Calculated properties

rVV10 run on ZrSnS4 (space group Cm), nanosheet, layer count 4 finished: cleavage energy Ecl = 0.37 J/m²
DFT-HSE06 run on (100)-oriented KLiS surface (space group P4/nmm), 4.3 Å thick layer finished: mean nearest-neighbour (NN) spacing = 2.557 angstrom, film thickness (nucleus to nucleus) = 2.835 angstrom, shortest nearest-neighbor distance = 2.348 angstrom
DFT-r2SCAN run on MgAg2TiSe4 (space group I-4) finished: formation energy per atom = -0.85 eV/atom
DFT-HSE06 run on HfZr2Ti2N5 (space group I4mm), neutral antisite Ti on the Zr sublattice (site 2 of 2), 50-site supercell, all Δμ = 0 relative to the elemental phases (remark: doubtful: it includes the strain energy of another functional's geometry) finished: energy of formation = 0.16 eV
DFT-r2SCAN run on Cd4HgTeSSe3 (space group Pm) finished: cell volume per atom = 29.5 Å3/atom
DFT-HSE06 run on (110)-oriented Ti5Nb surface (space group Amm2), 7.8 Å thick layer finished: calculated energy band gap = 0.00 eV
r²SCAN+rVV10 run on HfSn3S8 (space group Pm), Nb at the Sn position (site 2 of 3), substitution level 1/6 finished: substitution energy = -1.95 eV
DFT-PBEsol run on Ru2Co2NiAl5 (space group Amm2), (010) surface, 8.1 Å film finished: E_surf = 2.46 J/m²
DFT-HSE06 run on Ba3La4O9 (space group R3), Sc at the La position (site 4 of 4), substitution level 1/8 finished: substitution energy = -0.98 eV
DFT-r2SCAN run on YSc4In3N8 (space group Cm) finished: length of lattice vector a = 10.30 angstrom, unit-cell parameter b = 4.630 angstrom, length of lattice vector c = 9.205 angstrom
PBEsol+D3(BJ) run on (001)-oriented BaSO4 surface (space group Pnma), 10.7 Å thick layer finished: electron affinity χ = 1.31 eV
DFT-HSE06 run on GeBi2Te4 (space group R-3m), Ag at the Ge position, substitution level 1/4 finished: calculated max. energy gap near EF = 1.020 eV, calculated HOMO-LUMO gap = 0.000 eV; vs expt.: undoped GeBi2Te4 (R-3m): optical gap = 0.23 eV (298 K)
DFT (LDA) run on Mn3C2 (space group R-3c) finished: near-Fermi-level density of states (DOS, window half-width ≈ 0.2 eV) = 0.740 states/eV per atom, spin polarisation in the vicinity of the Fermi level = -6.12 %, maximum site-projected spin moment = 1.776 Bohr magnetons
DFT-r2SCAN run on YPd2Sb, thin film exposing the (11-20) face, ≈11-Å-thick layer with the outermost Pd substituted by Ni, indices in the ordered crystal's lattice basis finished: work function = 3.89 eV
vdW-DF run on ZrTi2VN4 (space group F222), neutral missing Ti atom (site 2 of 2), 32-site supercell, all Δμ = 0 relative to the elemental phases (remark: doubtful: it includes the strain energy of another functional's geometry) finished: energy of formation = 2.42 eV
DFT-PBEsol run on (110)-oriented Ti4NbCo5 surface (space group P4/mmm), 8.2 Å thick layer (remark: doubtful) finished: maximum site-projected spin moment = 0.170 Bohr magnetons
r²SCAN+D3(BJ)-ATM+SOC run on (100)-oriented PtB surface (space group I4/mmm), 9.5 Å thick layer finished: near-Fermi-level density of states (DOS, window half-width ≈ 0.2 eV) = 0.283 states/eV per atom
r²SCAN+SOC run on SrZnBiSb (space group C2/m), neutral antisite Sb on the Bi sublattice, 32-site supercell, all Δμ = 0 relative to the elemental phases (remark: doubtful: it includes the strain energy of another functional's geometry) finished: energy of formation = -0.18 eV
DFT-r2SCAN run on In2PbBr6 (space group R3), neutral Cu interstitial, 36-atom cell finished: total magnetic moment per cell = 1 Bohr magnetons, maximum site-projected spin moment = 0.360 Bohr magnetons
DFT-r2SCAN run on V3Ni (space group Pm-3n), Bi at the vanadium position, substitution level 1/24 finished: substitution energy = 1.88 eV
PBEsol+D3 run on GaAl3P2Sb2 (space group Cm), Se at the P position (next to 2 Al and 2 Ga), substitution level 1/12 (remark: doubtful: it includes the strain energy of another functional's geometry) finished: substitution energy = 0.14 eV
DFT-PBEsol run on (100)-oriented BaZnGe3 surface (space group I4mm), 9.4 Å thick layer (remark: doubtful) finished: near-Fermi-level density of states (DOS, window half-width ≈ 0.2 eV) = 0.417 states/eV per atom
optPBE-vdW run on FePd2Cu (space group P4/mmm), (110) surface, 3.8 Å film finished: magnetization M = 0.98 μB per atom
PET-MAD-S 1.6 (machine-learned potential) run on Hf5Ge3 (space group P63/mcm), Sb at the Ge position, substitution level 1/12 finished: substitution energy = 0.56 eV